When a H interstitial in chalcopyrite copper indium ditelluride is calculated with r2SCAN+rVV10, against HSE06's band edges, the donor level below the CBM is 0.49 eV, the acceptor ionization energy ΔEA from the valence band edge is 0.53 eV, the trap depth of the deepest defect level, relative to the nearest band edge is 0.49 eV and the formation energy of interstitial H⁺ with the Fermi level at the valence band maximum is 1.47 eV.
We ran r2SCAN, against HSE06's band edges on a N-for-O substitution in La2Pd2O7 (Fd-3m, #227) and found that its donor level below the CBM is 1.09 eV and its trap depth of the deepest defect level, relative to the nearest band edge is 0.96 eV.
When a H interstitial in CdSe2 (Pnnm, #58) is calculated with r2SCAN+rVV10, against HSE06's band edges, the donor level below the CBM is 0.55 eV, the acceptor ionization energy ΔEA from the valence band edge is 0.29 eV, the trap depth of the deepest defect level, relative to the nearest band edge is 0.29 eV and the formation energy of interstitial H⁺ with the Fermi level at the valence band maximum is 1.18 eV.
When interstitial F in Ge2SiO6 (P42/mnm) is calculated with r2SCAN, against HSE06's band edges, the donor level below the CBM is 3.75 eV, the acceptor ionization energy ΔEA from the valence band edge is 1.82 eV and the trap depth of the deepest defect level, relative to the nearest band edge is 1.82 eV.
When a N-for-O substitution in ZrSi2O6 (C2/c, #15) is calculated with r2SCAN, against HSE06's band edges, the donor level below the CBM is 5.67 eV, the trap depth of the deepest defect level, relative to the nearest band edge is 2.66 eV, the acceptor ionization energy ΔEA from the valence band edge is 2.66 eV, the classical capture barrier height in the configuration coordinate diagram is 1.67 eV and the acceptor PL peak energy is 2.88 eV.
We ran r2SCAN, against HSE06's band edges on a Te-for-S substitution in HfZrO2S2 (P2_1, #4) and found that its donor level below the CBM is 3.10 eV, its trap depth of the deepest defect level, relative to the nearest band edge is 0.54 eV, its defect PL peak position is 2.61 eV and its classical capture barrier height in the configuration coordinate diagram is 3.47 eV.
When a H interstitial in zinc-blende beryllium telluride is calculated with r2SCAN, against HSE06's band edges, the donor level below the CBM is 1.81 eV, the trap depth of the deepest defect level, relative to the nearest band edge is 0.88 eV, the acceptor ionization energy ΔEA from the valence band edge is 0.88 eV and the formation energy of interstitial H⁺ with the Fermi level at the valence band maximum is 1.53 eV.
We ran r2SCAN+rVV10, against HSE06's band edges on a P-for-S substitution in LiHgZn2AlS5 (P1, #1) and found that its donor level below the CBM is 2.19 eV, its acceptor ionization energy ΔEA from the valence band edge is 1.01 eV, its trap depth of the deepest defect level, relative to the nearest band edge is 1.01 eV, its acceptor PL peak energy is 1.78 eV and its classical capture barrier height in the configuration coordinate diagram is 1.82 eV.